Formula  Theory  Result
S substituting for Ge in atomic layer 1 of the interface between amorphous Ti₀.₅₀Ge₀.₅₀ and Ge (site 4, coordinated by 2 Ti and 3 Ge, sample 3)  r2SCAN (VASP, relaxed)  segregation energy ΔE_seg vs. bulk -1.96 eV; electron Schottky barrier shift Δφ_Bn -0.288 eV; ΔV on dopant incorporation -3.80 Å3
insertion reaction SiH(NH₂) + H₃Sn–I → H₃Sn–SiH(NH₂)–I  OrbMol (a learned potential, on PBE0 structures)  precursor complex binding energy 16.54 kJ mol⁻¹; barrier to insertion -0.62 kJ mol⁻¹; net energy change from reactants to products -140.45 kJ mol⁻¹
Pb jump along O-Ge-O, with Ge replacing Si⁴⁺, at the model D Si(110)/SiO₂ interface (around site 32, ∠Si-O-Si = 158° and 128°)  PET-MAD (a learned potential)  form. energy w.r.t. the atom in c-Si 0.663 eV; activation barrier E_a for the diffusion jump 0.217 eV
substitutional arsenic impurity at the a-Ti₀.₅₀(Si,Ge)0.50-on-Si₀.₅Ge₀.₅ contact (sample 12, atomic plane 2, Si site 2, first shell of 2 Ge and 2 Si)  DFT (r2SCAN)  ΔV on dopant incorporation 3.70 Å3; post-dopant-removal residual energy 0.0013 eV; unsigned residual change in volume following dopant removal 0.23 Å3
oxygen on a monolayer of Pd on Au(111)  the mean of r2SCAN and BEEF-vdW  E_ads(O) at 1/4 ML -1.31 eV; incremental adsorption energy of O from 1/4 to 1/2 ML coverage -0.955 eV; differential O chemisorption energy (1/2 → 1 ML) 0.274 eV; work function at 1/4 ML relative to the clean surface 0.52 eV; wavenumber of the perpendicular mode of adsorbed O at 1/4 ML 381 cm-1; swap energy of the two topmost layers of the oxygen-covered surface 0.32 eV/atom
oxygen on a monolayer of Rh on Ru(0001), after 30 L of O2 at 200 K  PET-MAD (a learned potential)  differential O adsorption energy at the final coverage -1.37 eV; average E_ads of O -2.28 eV
aluminum jump along Ge-O-Si(IV), with Ge replacing Si(III), across the 159° Si-O-Si linkage no. 40 in model A of the Si(111)–SiO₂ interface  r2SCAN (CP2K, on a learned potential's structure, spin orbit: False)  reaction energy of the hop 1.12 eV; activation barrier E_a for the diffusion jump 1.48 eV
second structural variant of the Σ9(221) Mo boundary  LDA (SIESTA, unrelaxed, basis: double-ζ polarised)  grain boundary specific resistivity 0.8849 fΩ m²
Sb substituting for Si in atomic layer 1 of the interface between amorphous Ti₀.₅₀Si₀.₅₀ and Si (site 2, coordinated by 2 Ti and 2 Si, sample 10)  r2SCAN (VASP, relaxed)  segregation energy ΔE_seg vs. bulk -1.39 eV; electron Schottky barrier shift Δφ_Bn -0.0837 eV; ΔV on dopant incorporation 4.29 Å3
substitutional phosphorus impurity at the a-Ti₀.₅₀(Si,Ge)0.50-on-Si₀.₅Ge₀.₅ contact (sample 1, atomic plane 3, Si site 1, first shell of 2 Ge and 2 Si)  a tunnelling model on HSE06 with spin–orbit coupling  base-10 logarithm of the contact resistivity in Ω·cm² -9.46
Mo Σ5(310) grain boundary with substitutional F at the tight site  PET-MAD (a learned potential)  segregation energy per point defect -2.99 eV; excess volume 0.802 Å
silicon contacted by amorphous Ti₀.₅₀Si₀.₅₀ (sample 10) with In in place of Si at site 2 of plane 3 (4 neighboring Si atoms)  a tunnelling model on r2SCAN (VASP, relaxed, spin orbit: False)  base-10 logarithm of the contact resistivity in Ω·cm² -9.03
O₂ on O/Co(0001) (3/8 ML O*, remote from the pair)  r2SCAN (our DFT code)  activation energy for O₂ dissociation 0.00 eV; dissociative chemisorption energy ΔE_diss of O₂ -2.92 eV; work function of the surface before the arrival of O₂ 6.13 eV
Ge hopping along Si⁰-C(for Si¹⁺)-NH(for O) at a Si(110)/SiO2 interface, model A (entry 46: Si-Si 2.36 Å, Si-O-Si 146°) at +4.0% strain  PET-MAD (a learned potential)  reaction energy of the hop -1.10 eV; activation barrier E_a for the diffusion jump 0.552 eV
Σ13(510) grain boundary in W with Cl at interstitial sites 1 and 2  r2SCAN (VASP, on a learned potential's structure, coarse mesh)  segregation energy per point defect -3.02 eV; grain boundary energy -1.26 J/m^2
insertion of GeH₂ into the H₃Si–AsH₂ bond  OrbMol (a learned potential, on PBE0 structures)  precursor complex binding energy 65.98 kJ mol⁻¹; barrier to insertion 13.20 kJ mol⁻¹; net energy change from reactants to products -178.36 kJ mol⁻¹
insertion of GaH into the H₃Ge–NHSiH₃ bond  CCSD(T) at the basis limit  precursor complex binding energy 40.69 kJ mol⁻¹; barrier to insertion 54.30 kJ mol⁻¹; net energy change from reactants to products -151.84 kJ mol⁻¹
O₂ on a clean Pt monolayer on Re(0001)  r2SCAN (VASP)  activation energy for O₂ dissociation 0.27 eV; dissociative chemisorption energy ΔE_diss of O₂ -1.05 eV; work function of the surface before the arrival of O₂ 4.98 eV
Al for Si in plane 2 (site 1, with 4 Si as neighbours) at a contact of amorphous Ti0.33Si0.67 on Si, sample 2  HSE06 with spin–orbit coupling  segregation energy ΔE_seg vs. bulk -0.45 eV; electron Schottky barrier shift Δφ_Bn 0.152 eV
Sb substituting for Ge in plane 5 (site 3, 2 Ge and 2 Si neighbors) at the a-Ti₀.₅₀(Si,Ge)0.50/Si₀.₅Ge₀.₅ interface, sample 2  DFT (r2SCAN)  ΔV on dopant incorporation 8.78 Å3; post-dopant-removal residual energy 0.00085 eV; unsigned residual change in volume following dopant removal 0.16 Å3
insertion of AlCl into the H₃Si–OH bond  ωB97M-V (Psi4)  precursor complex binding energy 29.89 kJ mol⁻¹; barrier to insertion 47.18 kJ mol⁻¹; net energy change from reactants to products -105.72 kJ mol⁻¹
O hop at a thick Si(001)–SiO₂ interface (model F, path Si²⁺-BH-Si⁴⁺, BH on the O site, across 25, θ(Si-O-Si) = 159°)  HSE06 (VASP, on a learned potential's structure)  reaction energy of the hop -0.285 eV; activation barrier E_a for the diffusion jump 2.77 eV
(213̄0) boundary between two Ru grains  LDA (CP2K, on a learned potential's structure)  grain boundary specific resistivity 0.5766 fΩ m²
C diffusion via the O–Si⁴⁺–(CH₂)_O path at the thick Si(001)/SiO₂ interface (ε = +6.0%, model A, site 18, ∠Si–O–Si = 136°, 129°)  PET-MAD (a learned potential)  form. energy w.r.t. the atom in c-Si 4.15 eV; activation barrier E_a for the diffusion jump 1.12 eV
P for Si in plane 1 (site 3, with 4 Ti and 2 Si as neighbours) at a contact of amorphous Ti0.50Si0.50 on Si, sample 14  PET-MAD (a learned potential, unrelaxed)  segregation energy ΔE_seg vs. bulk -0.36 eV
Σ5(310) boundary in Mo with C segregated to interstitial position 1 and to the small-volume substitutional position  PET-MAD (a learned potential)  segregation energy per point defect -1.38 eV; grain boundary energy -1.17 J/m^2; excess volume 0.980 Å
Ir Σ11(113) GB + Cl (interstitial, site 2)  PET-MAD (a learned potential)  segregation energy per point defect -1.58 eV; excess volume 1.35 Å
Se for Si in the film (site 1, with 4 Si as neighbours) at a contact of amorphous Ti0.50Si0.50 on Si, sample 18  r2SCAN (our DFT code, unrelaxed)  segregation energy ΔE_seg vs. bulk -0.821 eV; electron Schottky barrier shift Δφ_Bn -0.731 eV
Ca hopping along O-Si⁴⁺-O in amorphous SiO2, model A (around 110: Si-O-Si 150° and 144°) at +2.0% strain  hybrid DFT (HSE06)  form. energy w.r.t. the atom in c-Si -0.771 eV; reaction energy of the hop -0.322 eV; activation barrier E_a for the diffusion jump 2.02 eV
O2 on Pt(111), with oxygen at 3/8 ML, away from the pair  PET-MAD (a learned potential)  activation energy for O₂ dissociation 0.00 eV; dissociative chemisorption energy ΔE_diss of O₂ -2.23 eV
Rh Σ11(113) grain boundary with F at interstitial site 1 and F substituted at the loose site  r2SCAN (our DFT code, relaxing)  segregation energy per point defect -2.36 eV; grain boundary energy -5.81 J/m^2; excess volume 1.91 Å; grain boundary specific resistivity 1.498 fΩ m²
(101̄5) GB in ruthenium decorated with S in void 1, C in void 3 and another C in place of the tightly packed Ru atom  PET-MAD (a learned potential)  segregation energy per point defect -1.03 eV; grain boundary energy 0.185 J/m^2; excess volume 0.886 Å